Simulation summary

diamond cubic Si (Fd-3m), interstitial Ge, net spin 0 μB at charge +2 and 1 μB at charge +1 | HISS (remark: one charge is never the lowest (negative U); such values missed their lab check) | vertical defect-to-conduction-band transition energy, initial charge +1 0.74 eV | vertical PL energy, valence band hole captured by the defect at q = +1 0.68 eV